First-principles data

Task: estimate the DFT-r2SCAN result for a nanosheet of MoNbS₄ (+2% biaxial strain in its plane).
Answer: E_vac − EF 6.2 eV

Q: What does WC give for Ir₇CoZn₄ in C2?
A: The average DOS within approximately ±0.4 eV of the Fermi level is 0.955 states/eV per atom, the spin polarization near the Fermi level is 0.07 % and the maximum local spin moment is 1.446 μB.

Task: estimate the rev-vdW-DF2 result for C₂N₂S₂ in P2₁2₁2₁ (on the lattice of C2N2Se2).
Answer: calculated smallest direct gap 2.777 eV

Q: What does PET-OMat-S (machine-learned potential) give for Ag₃Co₃W₂ in Amm2?
A: The Hill shear modulus is 21.97 GPa, the Young's modulus (Voigt–Reuss–Hill average) is 62.73 GPa, the Poisson's ratio (Hill) is 0.427, the longitudinal sound speed in the polycrystalline material is 3.773 km s⁻¹, the S-wave velocity of the polycrystalline material is 1.344 km s⁻¹ and the Debye temperature from elastic constants is 185.1 K.

Q: What does mBEEF give for TaIr2 in Fd-3m (on the lattice of TaCo2)?
A: The calculated electronic band gap is 0.0 eV.

Task: estimate the r2SCAN+rVV10 result for HfCrCN in I4̄m2.
Answer: average DOS within approximately ±0.4 eV of the Fermi level 0.242 states/eV per atom, spin polarization near the Fermi level 41.76 % and maximum local spin moment 2.553 μB

Q: What does DFT-r2SCAN give for FeWB₂ in Pnma (+2% uniaxial strain along [001])?
A: The first-shell Fe bond distance (max.) is 2.086 Å and the average strain perpendicular to the loading direction is -0.528 %.

Q: What does DFT-r2SCAN give for SrIr3Ga2 in P6/mmm?
A: The ΔHf is -0.6 eV/atom.